Calculated properties

PBEsol gives Fe4Co5Pt intermetallic (space group Cmmm) (uniaxial strain ∥ [001]: -1%) a longest Fe bond length in the first coordination shell of 2.824 Å and an average strain perpendicular to the loading direction of 0.349 %.

PBEsol predicts that the iron nickel boride FeNiB2 (space group Amm2) (-1.5% biaxial strain parallel to (001)) has a longest Fe bond length in the first coordination shell of 2.113 Å and a strain component in the direction normal to (001) of 1.218 %.

PBE gives Fe3Co5B4 (space group Amm2) a longest Fe bond length in the first coordination shell of 2.698 Å.

PBE predicts that the zirconium iron silicide ZrFe6Si6 (space group Cmmm) (uniaxial strain ∥ [1-100]: +2.25%) (remark: doubtful) has a longest Fe bond length in the first coordination shell of 2.594 Å and an average strain perpendicular to the loading direction of -0.535 %.

PBE predicts that MnFePt2 intermetallic (space group Pmmm) (uniaxial strain ∥ [010]: -0.8%) has a longest Fe bond length in the first coordination shell of 2.787 Å and an average strain perpendicular to the loading direction of 0.297 %.

PBEsol predicts that InFeNP (space group Pmm2) has a longest Fe bond length in the first coordination shell of 1.826 Å.

PBEsol predicts that the iron osmium bismuth iodide FeOsBi2I2 (space group P2/m) (-1.5% biaxial strain parallel to (100)) has a longest Fe bond length in the first coordination shell of 2.647 Å and a strain component in the direction normal to (100) of 1.357 %.

PBEsol gives MnFeNi2 intermetallic (space group Pmmm) (+1.6% biaxial strain parallel to (001)) (remark: not the ground state) a longest Fe bond length in the first coordination shell of 2.504 Å and a strain component in the direction normal to (001) of -0.641 %.

PBE predicts that ScFeRh intermetallic (space group Imma) (+3% biaxial strain parallel to (001)) has a longest Fe bond length in the first coordination shell of 2.542 Å and a strain component in the direction normal to (001) of -3.102 %.

LDA predicts that Mn2FeCo intermetallic (space group Pmmm) has a longest Fe bond length in the first coordination shell of 2.777 Å.

PBE gives Fe3PtNi2 intermetallic (space group C2/m) (+3% biaxial strain parallel to (001)) a longest Fe bond length in the first coordination shell of 2.681 Å and a strain component in the direction normal to (001) of -3.064 %.

PBE predicts that Fe2PtNi intermetallic (space group P2/m) (+0.75% biaxial strain parallel to (001)) has a longest Fe bond length in the first coordination shell of 2.683 Å and a strain component in the direction normal to (001) of -0.456 %.

r²SCAN predicts that berthierite (FeSb2S4) (under an applied pressure of 8 GPa) has a longest Fe bond length in the first coordination shell of 2.340 Å and a change in cell volume of -11.69 %.

PBEsol predicts that the iron indium phosphide Fe2InP (space group P2_1) (-2.4% biaxial strain parallel to (100)) has a longest Fe bond length in the first coordination shell of 2.262 Å and a strain component in the direction normal to (100) of 2.665 %.

PBEsol predicts that the iron germanide FeGe2 (space group Fmmm) (under an applied pressure of 5 GPa) has a longest Fe bond length in the first coordination shell of 2.491 Å and a change in cell volume of -3.024 %.

PBE gives Fe3Ni2 intermetallic (space group C2/m) (uniaxial strain ∥ [001]: -1.5%) a longest Fe bond length in the first coordination shell of 2.854 Å and an average strain perpendicular to the loading direction of 0.279 %.

PBEsol predicts that MnFeCo2Ni4 intermetallic (space group Pmm2) (uniaxial strain ∥ [001]: +2.4%) has a longest Fe bond length in the first coordination shell of 2.484 Å and an average strain perpendicular to the loading direction of -0.815 %.

PBEsol predicts that the iron nickel boride FeNiB (space group Ima2) (+3.6% biaxial strain parallel to (001)) has a longest Fe bond length in the first coordination shell of 2.821 Å and a strain component in the direction normal to (001) of -3.122 %.

PBEsol predicts that CoFe intermetallic (space group Cmmm) (under an applied pressure of 4 GPa) has a longest Fe bond length in the first coordination shell of 2.411 Å and a change in cell volume of -1.795 %.

PBEsol gives Fe2PtNi5 intermetallic (space group Pmmm) (-3.6% biaxial strain parallel to (100)) a longest Fe bond length in the first coordination shell of 2.590 Å and a strain component in the direction normal to (100) of 3.970 %.

PBE gives the copper iron tin sulfide Cu2FeSnS4 (space group Fmm2) (+3% biaxial strain parallel to (001)) a longest Fe bond length in the first coordination shell of 2.309 Å and a strain component in the direction normal to (001) of -3.780 %.

PBEsol gives FeCo2Pt intermetallic (space group Pmm2) (uniaxial strain ∥ [010]: +0.8%) a longest Fe bond length in the first coordination shell of 2.638 Å and an average strain perpendicular to the loading direction of -0.204 %.

PBE predicts that the iron nickel silicide Fe3Ni3Si2 (space group Pmmm) has a longest Fe bond length in the first coordination shell of 2.563 Å.

PBE gives Fe5Co2 (space group Fmmm) a longest Fe bond length in the first coordination shell of 2.474 Å.

PBEsol predicts that murashkoite (FeP) (remark: not the ground state) has a longest Fe bond length in the first coordination shell of 2.305 Å.

rev-vdW-DF2 gives FeSe (space group Cmme) (at 4 GPa) a longest Fe bond length in the first coordination shell of 2.555 Å and a change in cell volume of -8.149 %.

r²SCAN predicts that the sodium iron oxide Na4FeO3 (space group Cc) (uniaxial strain ∥ [001]: +2%) has a longest Fe bond length in the first coordination shell of 1.881 Å and an average strain perpendicular to the loading direction of -0.414 %.

PBEsol gives MnFeCo2 intermetallic (space group P2/m) (+1.2% biaxial strain parallel to (010)) a longest Fe bond length in the first coordination shell of 2.460 Å and a strain component in the direction normal to (010) of -0.870 %.

PBE gives FePt2Ni9 (space group Cmmm) a longest Fe bond length in the first coordination shell of 2.565 Å.

PBEsol predicts that the iron cobalt arsenide FeCoAs2 (space group Pmn2_1) (+1.2% biaxial strain parallel to (001)) has a longest Fe bond length in the first coordination shell of 2.870 Å and a strain component in the direction normal to (001) of -1.058 %.

PBEsol gives the lanthanum iron aluminum oxide La3FeAl2O9 (space group Cmmm) (+1.5% biaxial strain parallel to (001)) a longest Fe bond length in the first coordination shell of 1.987 Å and a strain component in the direction normal to (001) of 0.038 %.

PBEsol gives the manganese iron nickel oxide MnFeNiO4 (space group Imma) (uniaxial strain ∥ [100]: +0.8%) a longest Fe bond length in the first coordination shell of 1.896 Å and an average strain perpendicular to the loading direction of -0.274 %.